Computed values

rigid-ion Morse (force field) predicts that Sn2SiGeO8 in Immm, orthorhombic has a bulk modulus of 253 GPa. PET-OMat-S+D3(BJ) (machine-learned potential) predicts that Be3ZnS2Te2 in R3m, rhombohedral has a ΔEf of -0.60 eV/atom. SevenNet-l3i5 (machine-learned potential) gives a neutral vacancy on the Si sublattice (V(Si)) in Pt10HgPbSi2 (platinum mercury lead silicide) in Pmmm, orthorhombic (pure-element reservoirs, 28-atom supercell) a formation energy E_f of 3.75 eV. DFT-PBE gives a neutral vacancy on the As sublattice (V(As)) (site 2 of 3) in GaAl3PAs3 in R3m, rhombohedral (32 atoms/cell) (remark: doubtful) a total spin magnetic moment of the cell of 0.095 μ_B and a largest local spin magnetic moment μ_spin of 0.004 μ_B. DFT-PBE predicts that ordered CdTe0.25S0.75 in Pm-3m, cubic has a calculated band-gap energy of 0.00 eV. Experiment gives BP (F-43m) a formation enthalpy of -27.6 kcal/mol (cubic, 298 K). rSCAN predicts that zinc blende BP in F-43m, cubic (remark: doubtful: it includes the strain energy of another functional's geometry) has a ΔEf of -0.49 eV/atom. DFT (LDA) predicts that TiSnSe4 in P21/m (remark: doubtful: the average over energy may be far from the value at the Fermi level itself, and can even change the other way) has a density of states N(E) averaged over approximately EF ± 0.4 eV of 0.309 states/eV per atom. PBE+D3(BJ) gives a free-standing 2D crystal of CuSn3O4 (copper tin oxide) in Pmm2, orthorhombic (layer number N = 1) (remark: doubtful) a work function of 4.70 eV. DFT-r2SCAN gives L21 MnNi2Sb a density of states N(E) averaged over approximately EF ± 0.2 eV of 0.476 states/eV per atom, an average band velocity magnitude at EF of 5.023 10⁵ m/s, an electron spin polarization in an energy window around EF of -14.20 % and a largest local spin magnetic moment μ_spin of 3.843 μ_B. WC gives a (1 1 1)-oriented surface of L12 Ni3Pd in Pm-3m, cubic (6.3-Å-thick slab) a work function of 5.07 eV. Experiment gives LiBiO3 (Pccn) an optical gap of 1.7 eV (diffuse reflectance). HSE06@PBE gives LiBiO3 (lithium bismuth oxide) in R-3c, rhombohedral a calculated minimum direct energy gap of 1.522 eV. DFT-PBEsol predicts that In substituting for Ti in CaCl2-type TiO2 in Pnnm (under -1.2% of biaxial strain in the (100) plane, 1 in 8) has a lattice parameter a of 4.539 Å, a unit-cell parameter b of 4.769 Å, a c-axis lattice parameter of 2.907 Å, a ⟨d⟩ from the doped site to its 6 NNs of 2.110 Å and a relative change in mean atomic volume of 2.236 %.